{"formula": "CdI2-type HfS₂", "case": "Co at the Hf position", "xc": "DD-RSH-CAM", "nearest-neighbour Co–S distance, charge state 0 [Å]": 2.45, "displacement of Co from the lattice site in charge state 0 [Å]": 0.17, "nearest-neighbour Co–S distance, charge state -1 [Å]": 2.45, "displacement of Co from the lattice site in charge state -1 [Å]": 0.00, "nearest-neighbour Co–S distance, charge state -2 [Å]": 2.56, "displacement of Co from the lattice site in charge state -2 [Å]": 0.00}